## BeSc2SiO6 (P21/c)
hybrid DFT (HSE06) results
computed E_g: 6.53 eV